Calculated properties

Compound; Symmetry; Method; Enthalpy of mixing ΔH_mix from the P3m1 end members RaMgPH and RaMgSbH [meV/atom]
monoclinic Ra2Mg2SbPH2; Pm; HSE; 8.578